First-principles data

N4NbO4Ta3 (space group Cm, monoclinic) was studied in MACE-MPA-0+D3(BJ) (machine-learned potential), where its shear modulus (VRH average) equals 60.15 GPa, its isotropic Young's modulus in the Voigt–Reuss–Hill (VRH) scheme equals 164.0 GPa, its maximum zone-centre vibrational frequency of the computational cell equals 918.9 cm^-1, its mixing enthalpy with respect to C2/m TaNO and C2/m NbNO equals -4.014 meV/atom, its Poisson's ratio (Voigt–Reuss–Hill average) equals 0.363 and its polycrystalline longitudinal sound velocity equals 6.069 km/s.
Within PET-OMat-S (machine-learned potential), C2CaGa2 (space group P2/m, monoclinic) is found to have a shear modulus (VRH average) of 58.38 GPa, an isotropic Young's modulus in the Voigt–Reuss–Hill (VRH) scheme of 144.9 GPa, a Poisson's ratio (Voigt–Reuss–Hill average) of 0.241, a polycrystalline longitudinal sound velocity of 6.143 km/s, a transverse elastic wave velocity in the polycrystal of 3.589 km/s and a Debye temperature from elastic wave velocities of 481.4 K.
Hf3TaW2N6 (space group P-6) was studied in SevenNet-0 (machine-learned potential), where its shear modulus (VRH average) equals 58.20 GPa, its isotropic Young's modulus in the Voigt–Reuss–Hill (VRH) scheme equals 161.1 GPa, its stiffness matrix element C11 equals 271.8 GPa, its stiffness matrix element C12 equals 175.9 GPa, its stiffness matrix element C13 equals 200.4 GPa and its stiffness matrix element C33 equals 473.9 GPa.
Within EAM (force field), AuPb4Pd (space group I422, tetragonal) (remark: doubtful: it relaxed to a cell whose proportions differ from the given one's by over 8%) is found to have a shear modulus (VRH average) of 10.14 GPa, an isotropic Young's modulus in the Voigt–Reuss–Hill (VRH) scheme of 28.73 GPa, a maximum zone-centre vibrational frequency of the computational cell of 137.9 cm^-1, a Poisson's ratio (Voigt–Reuss–Hill average) of 0.416, a polycrystalline longitudinal sound velocity of 2.407 km/s and a transverse elastic wave velocity in the polycrystal of 0.912 km/s.